[PBEsol+DMFT] FeIr2Mg (space group #123), Mn-on-Fe substitution (Mn_Fe), 1 out of 8: maximum long-time d-shell magnetic moment in the paramagnetic phase = 1.826 μB, largest unscreened (instantaneous) d-shell local moment = 2.581 μB
[WC] Au8Sn (space group #139): theoretical band gap = 0.00 eV
[r2SCAN+SOC] Ni5SbGe2S8 (space group P1), close pair: average DOS within approximately ±0.4 eV of the Fermi level = 0.639 states/eV per atom
[DFT-PBEsol] Sc2Zn2Sn, (100) film, about 10 Å thick (on the ordered crystal's own axes): E_vac − E_F = 3.56 eV